Calculated properties

| Crystal | Symmetry | Case | Functional | Remark | Maximum zone-center phonon frequency (no LO-TO splitting) [cm^-1] |
|---|---|---|---|---|---|
| Cs3SO4H | P-43m | - | DFT-PBEsol | without LO-TO splitting | 1052 |
| Te3SeO8 | C2 | - | DFT-PBEsol | without LO-TO splitting | 768 |
| ZnBaGe | P6₃/mmc | biaxially strained by +2.4% in the (0001) plane | HSEsol | without LO-TO splitting | 179 |
| BaSrLuAsO6 | F-43m | - | DFT (r2SCAN) | without LO-TO splitting | 772 |
| In₄S₂Te₃Se | P1 | +2% (010) biaxial strain, out-of-plane dimension fixed | DFT (r2SCAN) | without LO-TO splitting | 335 |
| ScNaTe2 | P-3m1 | - | vdW-DF2 | without LO-TO splitting | 235 |
| LiC₂O₂ | C2/m | +2% (010) biaxial strain, out-of-plane dimension fixed | DFT (r2SCAN) | without LO-TO splitting | 1833 |
| ZnAg₂Sc₃ | P4/mmm | using the Sc₃Ni₂Zn cell parameters | hybrid DFT (HSE06) | without LO-TO splitting | 278 |
| InPtMg | F4̄3m | - | DFT (r2SCAN) | without LO-TO splitting | 232 |
| Ni₂FeMn₃ | P4/mmm | biaxially strained by -1.5% in the (110) plane | MEAM (force field) | without LO-TO splitting | 323 |
| RuYNaH₆ | F4̄3m | - | DFT (r2SCAN) | without LO-TO splitting | 1893 |
| RhAl3S6 | R-3 | -0.8% uniaxial strain along [0001] | DFT (r2SCAN) | without LO-TO splitting | 400 |
| AlCuTi | P6₃/mmc | - | DFT-PBEsol | without LO-TO splitting | 360 |
| Pb₂Cr | I4/mmm | - | DFT-PBEsol | not the ground state; without LO-TO splitting | 140 |
| Pt2Si | I4/mmm | - | HSEsol | without LO-TO splitting | 346 |
| Ag₄CaP₂ | Cmmm | +1.6% (001) biaxial strain, out-of-plane dimension fixed | PET-MAD-S 1.6 (machine-learned potential) | without LO-TO splitting | 332 |